Simulation summary

## BaY [P-3m1]
PBEsol results
calculated density: 4.699 g cm⁻³
average nearest-neighbour interatomic distance: 3.632 angstrom
lattice constant a: 3.837 angstrom
lattice parameter c: 12.54 angstrom
⟨d⟩ from the Y site to its 12 NNs: 3.735 angstrom

## Rb2Ra2S2O [Cm]
HSE06 results
calculated density: 4.291 g cm⁻³
average nearest-neighbour interatomic distance: 2.938 angstrom
lattice constant a: 15.49 angstrom
cell length b: 4.448 angstrom
lattice parameter c: 8.040 angstrom
angle β between the conventional lattice vectors a and c: 100.8 deg

## TiAgAl [P63/mmc]
r2SCAN results
calculated density: 6.137 g cm⁻³
average nearest-neighbour interatomic distance: 2.673 angstrom
lattice constant a: 4.459 angstrom
lattice parameter c: 5.742 angstrom
⟨d⟩ from the Ag site to its 11 NNs: 2.832 angstrom

## LaPtN [P42/mmc]
r2SCAN results
calculated density: 10.47 g cm⁻³
average nearest-neighbour interatomic distance: 2.199 angstrom
lattice constant a: 3.942 angstrom
lattice parameter c: 7.104 angstrom
⟨d⟩ from the Pt site to its 2 NNs: 1.971 angstrom

## BaYAgSTeSe [Cmc2₁]
PBEsol results
calculated density: 6.001 g cm⁻³
average nearest-neighbour interatomic distance: 2.721 angstrom
lattice constant a: 4.255 angstrom
cell length b: 14.18 angstrom
lattice parameter c: 10.51 angstrom
mean Se–neighbor distance (3 nearest neighbors): 2.784 angstrom

## copper dialuminide [P2/m]
r2SCAN results
calculated density: 4.601 g cm⁻³
average nearest-neighbour interatomic distance: 2.607 angstrom
lattice constant a: 4.692 angstrom
cell length b: 2.752 angstrom
lattice parameter c: 6.575 angstrom
angle β between the conventional lattice vectors a and c: 92.29 deg
experimental value: CuAl2 (khatyrkite, I4/mcm): density = 4.42 g/cm³ (calculated from X-ray cell, natural crystal with minor Zn)

## PbSn₃Te₃Se [Amm2]
r2SCAN results
calculated density: 6.618 g cm⁻³
lattice constant a: 4.455 angstrom
cell length b: 12.67 angstrom
lattice parameter c: 9.117 angstrom
mean Te–neighbor distance (6 nearest neighbors): 3.214 angstrom
mean Se–neighbor distance (6 nearest neighbors): 3.108 angstrom

## CoPS [P213]
r2SCAN results
calculated density: 5.132 g cm⁻³
average nearest-neighbour interatomic distance: 2.183 angstrom
lattice constant a: 5.404 angstrom
mean S–neighbor distance (4 nearest neighbors): 2.241 angstrom
experimental value: CoPS (pyrite-type derivative, tetragonal): density = 5.08 g/cm³ (298 K, X-ray density)

## stannite silver zinc tin sulfide
PBEsol results
calculated density: 4.927 g cm⁻³
average nearest-neighbour interatomic distance: 2.391 angstrom
lattice constant a: 5.474 angstrom
lattice parameter c: 11.88 angstrom
⟨d⟩ from the Zn site to its 4 NNs: 2.341 angstrom
experimental value: a = 5.786, c = 10.829 Å (pirquitasite, stannite type); Ag2ZnSnS4 (pirquitasite, I-4): density = 4.822 g/cm³ (X-ray density, natural mineral)

## LiSrAs [P4/nmm]
HSE06 results
calculated density: 4.027 g cm⁻³
average nearest-neighbour interatomic distance: 2.862 angstrom
lattice constant a: 4.467 angstrom
lattice parameter c: 7.003 angstrom
⟨d⟩ from the As site to its 4 NNs: 2.708 angstrom

## Sc₂SnSe [R-3m]
PBEsol results
calculated density: 5.521 g cm⁻³
average nearest-neighbour interatomic distance: 2.737 angstrom
lattice constant a: 3.704 angstrom
lattice parameter c: 21.84 angstrom
⟨d⟩ from the Sn site to its 6 NNs: 2.969 angstrom

## Ir₂AuZn₃ [P4/mmm]
PBEsol results
calculated density: 15.42 g cm⁻³
average nearest-neighbour interatomic distance: 2.600 angstrom
lattice constant a: 3.080 angstrom
lattice parameter c: 8.826 angstrom
⟨d⟩ from the Ir site to its 12 NNs: 2.732 angstrom

## RbAg2H2F [I4/mmm]
r2SCAN results
calculated density: 5.287 g cm⁻³
average nearest-neighbour interatomic distance: 2.027 angstrom
lattice constant a: 3.664 angstrom
lattice parameter c: 15.08 angstrom
⟨d⟩ from the Ag site to its 6 NNs: 2.525 angstrom

## Hf₂ZrVN₄ [Pmmm]
r2SCAN results
calculated density: 10.22 g cm⁻³
average nearest-neighbour interatomic distance: 2.219 angstrom
lattice constant a: 3.194 angstrom
cell length b: 4.489 angstrom
lattice parameter c: 6.289 angstrom
⟨d⟩ from the V site to its 6 NNs: 2.220 angstrom

## ZnN [F-43m]
r2SCAN results
calculated density: 5.697 g cm⁻³
average nearest-neighbour interatomic distance: 1.959 angstrom
lattice constant a: 4.523 angstrom
⟨d⟩ from the Zn site to its 4 NNs: 1.959 angstrom

## HfSn₂S₅Se [P3m1]
rVV10 results
calculated density: 5.081 g cm⁻³
average nearest-neighbour interatomic distance: 2.620 angstrom
lattice constant a: 3.737 angstrom
lattice parameter c: 17.70 angstrom
⟨d⟩ from the Hf site to its 6 NNs: 2.639 angstrom

## MnNiIrPt [Pmmm]
r2SCAN results
calculated density: 15.56 g cm⁻³
average nearest-neighbour interatomic distance: 2.633 angstrom
lattice constant a: 3.630 angstrom
cell length b: 3.815 angstrom
lattice parameter c: 3.860 angstrom
⟨d⟩ from the Mn site to its 12 NNs: 2.665 angstrom

## Ga₃Al₂BN₆ [P3m1]
HSE06 results
calculated density: 4.882 g cm⁻³
average nearest-neighbour interatomic distance: 1.825 angstrom
lattice constant a: 3.063 angstrom
lattice parameter c: 14.98 angstrom
average distance from the N site to the atoms in its nearest-neighbour shell: 1.872 angstrom

## Mo5Nb3 [P4/mmm]
r2SCAN results
calculated density: 9.581 g cm⁻³
average nearest-neighbour interatomic distance: 2.749 angstrom
lattice constant a: 3.197 angstrom
lattice parameter c: 12.86 angstrom
⟨d⟩ from the Mo site to its 8 NNs: 2.764 angstrom

## CuAg₂Sn [I4/mmm]
r2SCAN results
calculated density: 9.536 g cm⁻³
average nearest-neighbour interatomic distance: 2.859 angstrom
lattice constant a: 4.044 angstrom
lattice parameter c: 8.477 angstrom
⟨d⟩ from the Sn site to its 12 NNs: 2.906 angstrom

## BaFBr [P-6m2]
r2SCAN results
calculated density: 4.876 g cm⁻³
average nearest-neighbour interatomic distance: 2.864 angstrom
lattice constant a: 4.419 angstrom
lattice parameter c: 4.757 angstrom
⟨d⟩ from the Br site to its 12 NNs: 3.488 angstrom
experimental value: BaFBr (P4/nmm): density = 4.96 g/cm³ (291 K)

## CdGeTeO₆ [P312]
r2SCAN results
calculated density: 6.301 g cm⁻³
average nearest-neighbour interatomic distance: 1.950 angstrom
lattice constant a: 5.050 angstrom
lattice parameter c: 4.876 angstrom
⟨d⟩ from the Cd site to its 6 NNs: 2.328 angstrom

## Rh₅Pb₃ [Cmmm]
r2SCAN results
calculated density: 13.74 g cm⁻³
average nearest-neighbour interatomic distance: 2.758 angstrom
lattice constant a: 7.519 angstrom
cell length b: 8.638 angstrom
lattice parameter c: 4.229 angstrom
average distance from the Pb site to the atoms in its nearest-neighbour shell: 2.888 angstrom

## AgCuSc₂Se₄ [I-42m]
r2SCAN results
calculated density: 4.650 g cm⁻³
average nearest-neighbour interatomic distance: 2.496 angstrom
lattice constant a: 6.011 angstrom
lattice parameter c: 11.41 angstrom
⟨d⟩ from the Sc site to its 4 NNs: 2.577 angstrom

## MgTaCu2 [P4/mmm]
r2SCAN results
calculated density: 9.280 g cm⁻³
average nearest-neighbour interatomic distance: 2.713 angstrom
lattice constant a: 2.874 angstrom
lattice parameter c: 7.201 angstrom
⟨d⟩ from the Cu site to its 14 NNs: 2.887 angstrom

## Cd3Cu2ZnO6 [C2]
PBEsol results
calculated density: 5.225 g cm⁻³
average nearest-neighbour interatomic distance: 2.005 angstrom
lattice constant a: 8.178 angstrom
cell length b: 8.395 angstrom
lattice parameter c: 5.804 angstrom
angle β between the conventional lattice vectors a and c: 93.55 deg

## Y₃TiO [Pm-3m]
r2SCAN results
calculated density: 4.884 g cm⁻³
average nearest-neighbour interatomic distance: 2.613 angstrom
lattice constant a: 4.826 angstrom
⟨d⟩ from the Ti site to its 12 NNs: 3.413 angstrom

## In₂Sc₂AlN₅ [R3m]
r2SCAN results
calculated density: 6.148 g cm⁻³
average nearest-neighbour interatomic distance: 2.220 angstrom
lattice constant a: 3.170 angstrom
lattice parameter c: 38.79 angstrom
⟨d⟩ from the In site to its 6 NNs: 2.296 angstrom

## B₂AlP₂As [I-4m2]
r2SCAN results
calculated density: 3.400 g cm⁻³
average nearest-neighbour interatomic distance: 2.090 angstrom
lattice constant a: 3.451 angstrom
lattice parameter c: 15.21 angstrom
⟨d⟩ from the B site to its 4 NNs: 2.067 angstrom

## Mg2SiO4 [P-3m1]
r2SCAN results
calculated density: 3.202 g cm⁻³
average nearest-neighbour interatomic distance: 1.768 angstrom
lattice constant a: 5.939 angstrom
lattice parameter c: 4.777 angstrom
⟨d⟩ from the Mg site to its 6 NNs: 2.109 angstrom
experimental value: Mg2SiO4 (olivine, Pnma): density = 3.22 g/cm³

## WV₂C₂Si [P6₃/mmc]
PBEsol results
calculated density: 8.575 g cm⁻³
average nearest-neighbour interatomic distance: 2.131 angstrom
lattice constant a: 2.978 angstrom
lattice parameter c: 17.03 angstrom
⟨d⟩ from the V site to its 3 NNs: 2.016 angstrom

## MgGa₂SiO₆ [I4/m]
r2SCAN results
calculated density: 5.020 g cm⁻³
average nearest-neighbour interatomic distance: 1.816 angstrom
lattice constant a: 5.318 angstrom
lattice parameter c: 6.733 angstrom
⟨d⟩ from the Ga site to its 12 NNs: 2.601 angstrom